Computed values

formula  space group  method  perceptual lightness L*  CIELAB red-green coordinate a*  CIELAB b*  CIELAB chroma
La2Ni4PtGe3  P-4m2  r²SCAN  78  1  12  12
Ba5LaPt4  C2/m  r²SCAN  62  13  3  14